First-principles data

paratellurite (TeO$_{2}$), In replacing Te by DFT-r2SCAN (remark: this charge state isn't settled) => Q$_{Bader}$(In), q = +1 2.04 e
acac adsorbed on Al/Sc-terminated Al3Sc(111), acac: acetylacetonate by r2SCAN+rVV10//rev-vdW-DF2 (remark: the same calculation in rev-vdW-DF2 missed its lab check) => formation energy w.r.t. CH$_{4}$(g) + H$_{2}$O(g) + H$_{2}$(g) 3.51 eV
wurtzite BeO, Na at an interstitial site, chemical potentials referenced to the elemental phases by rev-vdW-DF2 with HSE06 band edges (remark: a lower state may be missing; not checked against measurements) => defect formation energy E^f for a mid-gap Fermi level 6.43 eV, most stable charge state with the Fermi level at midgap 1 e
SiO$_{2}$/Si(110) stack (structure 2), O atom (bonded to 2 Si at 1.61 to 1.62 Å with an angle of 122°; 3.3 Å from the defect's centre; 0.5 Å into the amorphous SiO2 from the interface) at a Si dangling bond (backed by three Si, a centre of the Pb family) (charge 0; spin moment 1 μB; 2.2 Å into the Si from the interface) in a stack by HSE06 ΔSCF (remark: atoms' shifts narrowly missed their lab check; one small model of the interface; the mean of any spin-split line) => ΔE$_{B}$(O 1s) referenced to the average line position inside the a-SiO$_{2}$ layer without the defect -1.06 eV
wurtzite GaN containing 33.3 at.% gadolinium relative to total cations, (0001) film, -1% epitaxial strain, one Ga$_{32}$Gd$_{16}$N$_{48}$ SQS supercell by DFT-r2SCAN (remark: the same calculation in HSE06 missed its lab check; 4f levels left out) => theoretical VBM–CBM gap (counting any defect levels) 2.13 eV
single gas-phase pair of neutral Ar and Se atoms, lowest-lying state found, measured from the free-atom dissociation limit by scalar-relativistic MP2 (remark: not checked against measurements) => V(r = 0.9 Å) 172.5 eV, V(r = 1 Å) 115.0 eV, V(r = 1.1 Å) 75.91 eV, V(r = 1.2 Å) 49.69 eV, V(r = 1.3 Å) 32.44 eV, V(r = 1.4 Å) 21.20 eV
vapor-phase elimination of atomic F from C$_{2}$F$_{5}$COF to give CF$_{2}$CF$_{2}$CFO, parent molecule: pentafluoropropionyl fluoride by ωB97M-V//ωB97X-D3(BJ) (remark: not checked against measurements) => D_0 5.33 eV
bare TiSi$_{2}$ (C54) (001), reaction RuCpEt(CO)2 → C9H9O2Ru* + H* (by C-H scission; RuCpEt(CO)2 = dicarbonyl(cyclopentadienyl)(ethyl)ruthenium), 1.57 nm² supercell by r2SCAN+rVV10 (remark: not checked against measurements; the product is barely a minimum; the slab has a lower form) => final-state energy with products adsorbed, relative to reactants at infinite separation -1.97 eV
dimerized Si(100) slab (2×1 reconstruction, one terminal H per dimer atom), band of the Si-Si stretch of Si bonded to three C and Si (mixed with the motion of the slab's own bonds; one mode per cell) at the reacting site after the step Si-H* + SiMe3Cl → Si-SiMe3* + HCl, cell area 1.2 nm² by rev-vdW-DF2 (remark: the product may have lower forms) => avg. bond length (stretching bonds) 2.375 Å
wurtzite AlN with In on 33.3% of the cation sites, (0001) film at -1% biaxial strain, one quasi-random Al32In16N48 cell, lowest unconstrained path found for polarization reversal in 48 formula units by r2SCAN+rVV10 => saddle-point volume per cation site 24.03 Å3, transition-state c/a ratio 1.679, theoretical VBM–CBM gap (at the transition state) 2.12 eV
t-phase (P42/nmc) HfO$_{2}$ with Al and Ce dopants on 6.25% and 3.12% of the cation sites and compensating vacancies on 1.56% of the O sublattice, fully relaxed, single Hf$_{29}$Al$_{2}$CeO$_{63}$ SQS by r2SCAN+rVV10 (remark: this method missed its lab check; the tetragonal cell is distorted, and is tetragonal only on average) => energy above the polar orthorhombic phase (Pca2_1) -0.6 meV per formula unit
non-crystalline Ga-Zn oxide of metal composition Ga:Zn = 1:5, Zn atom (bonded to 4 O; 2.42 Å from the defect) at interstitial H (charge +1; as a hydroxyl; nearest metals Zn at 2.3 Å, Zn at 2.4 Å, Zn at 2.5 Å, Zn at 2.7 Å and Zn at 2.7 Å) by HSE06 on r2SCAN geometries (remark: such values missed their lab check; a learned potential made the glass; includes a lasting rearrangement of the glass; the sign means little, as η is near 1) => ⁶⁷Zn NMR quadrupolar coupling parameter C_Q 39.0 MHz